Within r2SCAN+rVV10, an unsupported r-HfO2(111) film (R3, 8 cation layers) (indexed with a = 5.1 Å, b = 5.1 Å, c = 5.1 Å, no adsorbates, positive and negative faces defined by the polarization of the unrelaxed slab) (remark: not checked against measurements; the film left that phase as it relaxed, and what it became depends on the search) is found to have an excess stress per surface in the direction of the 7.13 Å cell edge (positive values tensile) of 0.88 N/m, a surface excess stress per side of the slab, at right angles to the 7.13 Å cell axis (negative if compressive) of -4.57 N/m and an absolute excess shear stress per surface along the 7.13 Å lattice vector of 0.24 N/m.